Computed values

crystal  symmetry  functional  atomic volume [Å^3/atom]
monoclinic Cu$_{2}$CdGeTeSe$_{3}$  No. 8  r2SCAN+rVV10  24.1